| compound | space group | theory | result |
|---|---|---|---|
| Na2Ni(C3H2O3N3)4·6H2O | P-1 | r2SCAN+rVV10 | shear modulus μ 11 GPa; elastic modulus 28 GPa |
| Sc$_{3}$GeSe$_{2}$ | No. 12 | DFT-r2SCAN | V/N 20.7 Å³/atom |
| Pb$_{7}$AlTi$_{8}$O$_{24}$ | No. 8 | B3LYP | V/N 14.6 Å³/atom |
| B2 ScAg | Pm-3m | DFT-PBEsol | mean energy for a set of vacant lattice sites 1.51 eV |